Calculated properties

Within RPBE//rev-vdW-DF2, the reaction SiHF2* → SiF2* + H* on Mo(111) (remark: not checked against measurements) is found to have a surface reaction energy ΔE, each adsorbate in its own cell of -0.12 eV. Within optB88-vdW//rev-vdW-DF2, the reaction Ru(tmm)(CO)3* → Ru(tmm)(CO)2* + CO* on Ru(0001) (tmm: trimethylenemethane) (remark: this method puts whole depositions too far uphill) is found to have a surface reaction energy ΔE, each adsorbate in its own cell of -0.86 eV. Within HSE06-D3(BJ)//r²SCAN+rVV10, the reaction O-H* + MoF6 → O-MoF5* + HF on SiOCH, modeled as methylated amorphous SiO2 with 2.8 Si-CH3 and 1.4 OH per nm² (1.45 nm² periodic slab model) (remark: not checked against measurements; one patch of a glass that a learned potential made; the slab may have a lower form) is found to have an energy of the adsorbed products relative to the separated reactants of -0.63 eV, a reaction energy from the separated reactants to the separated products of -0.38 eV and a desorption energy of the gaseous by-product of 0.25 eV. The reaction SiMe3(NMe2) → SiMe3* + NMe2* (SiMe3(NMe2) = (dimethylamino)trimethylsilane) on pristine Cu(110) (1.08 nm² periodic slab model) was studied in r²SCAN+rVV10 (remark: not checked against measurements), where its energy of the adsorbed products relative to the separated reactants equals -1.12 eV. Within RPBE//r²SCAN+rVV10, the etch step *IrBr + *Br → IrBr2(g) (the Ir is an adatom, and takes Br from the terrace) on Ir(111) + 1.0 Br nm⁻² (terrace) (in-plane supercell area: 1.02 nm2) (remark: not checked against measurements; the open-shell product is less sure) is found to have a net reaction energy after product desorption of 3.42 eV and a product desorption energy of 3.30 eV. Within RPBE//r²SCAN+rVV10, the etch step F2(g) → F (on a further Si) + F (on its neighbour Si), with the surface's Si-Si and Si-Si parted (the first reaction of F2 near the Si-Si back bond of (*Si)2(*SiH)SiH) on Si(100)-(2×1), with one H on each dimer atom (1.18 nm² cell) (remark: not checked against measurements) is found to have a reaction energy from the separated reactants to the product of -5.22 eV. Within rev-vdW-DF2, the reaction H2O* + O* → 2 OH* on N/Ti-terminated TiN(100) (remark: not checked against measurements) is found to have a surface reaction energy ΔE, each adsorbate in its own cell of -0.63 eV. Within rev-vdW-DF2, the reaction Ni(CH2CHCH2)(Cp)* + O* → Ni(CH2CHCH)(Cp)* + OH* on Ni(111) (remark: this method puts whole depositions too far uphill) is found to have a surface reaction energy ΔE, each adsorbate in its own cell of -1.38 eV. Within optB88-vdW//rev-vdW-DF2, NH3* → NH2* + H* on Rh(111) precovered with 2.0 CH2CHCH2/nm² (periodic surface cell of 1.01 square nanometres) (remark: not checked against measurements) is found to have a surface reaction energy ΔE, each adsorbate in its own cell of 0.07 eV. Within optB88-vdW//rev-vdW-DF2, the reaction SiF* → F* + Si* on Mo/Si-terminated tetragonal MoSi2(110) (remark: not checked against measurements) is found to have a surface reaction energy ΔE, each adsorbate in its own cell of 0.09 eV. Within rev-vdW-DF2, splitting of chemisorbed AlHF2 into adsorbed AlF2 and a hydrogen adatom on Al-terminated Al3Ti(110) (remark: this method puts whole depositions too far uphill) is found to have a surface reaction energy ΔE, each adsorbate in its own cell of 0.08 eV.